Calculated properties

| Compound | Symmetry | Case | Functional | Remark | Result |
|---|---|---|---|---|---|
| C7 Ge1 Si8 | F4̄3m | Ge_{Si}× defect (3-fold site), 64-atom cell, from the pure elements | TPSS | doubtful: it includes the strain energy of another functional's geometry | ΔEf 1.23 eV |
| O12 V1 W4 | I4/mmm | - | HSE06 | - | largest single-site spin moment (m_max) 2.042 μ_B |
| TiNb3 | P4/mmm | Sc substituting for Nb (next to 4 Nb and 4 Ti), 16.7% Sc | PBEsol | - | DOS near EF (about ±0.4 eV) 1.485 states/eV per atom |
| Mg2 O4 Ti1 | P4₁22 | Au_{Mg} defect (4-fold site), 1 in 8 | mTASK | - | theoretical maximum gap around the Fermi energy 2.538 eV; theoretical E_LUMO − E_HOMO 0.377 eV |
| Nb1 S10 Sn3 Ti1 | P3m1 | V_{S}× defect (site 7 of 10), 45-atom cell, from the pure elements | r2SCAN | doubtful: it includes the strain energy of another functional's geometry | ΔEf 1.77 eV |
| Cu3 Mn1 O4 | Fmmm | - | rMS-RPBEl | doubtful: it includes the strain energy of another functional's geometry | enthalpy of formation -0.71 eV/atom |
| F8 Mg1 Sb2 | C2/m | - | HSE06+D3 | - | theoretical bandgap energy 6.15 eV |
| Ag1 Co4 Mn1 Te8 | F4̄3m | - | r2SCAN | - | DOS near EF (about ±0.4 eV) 0.299 states/eV per atom; spin polarization near EF 16.54 %; largest single-site spin moment (m_max) 4.052 μ_B |
| As5 La8 S3 | R3̄m | Laᵢ× defect, 32-atom cell | HSE06 | - | DOS near EF (about ±0.4 eV) 0.325 states/eV per atom |
| In8GaSn6 | R-3 | - | LDA | - | DOS near EF (about ±0.4 eV) 0.471 states/eV per atom |
| Cu1 La2 Si2 | C2/m | (010)-oriented surface, 8.4 Å film | HISS | - | work function 3.06 eV |
| C2 N2 S4 Sc5 Y3 | Cm | - | HISS | - | DOS near EF (about ±0.4 eV) 0.209 states/eV per atom; mixing energy relative to Y₄CNS₂ and Sc₄CNS₂ in the P2/m structure 38.20 meV per atom |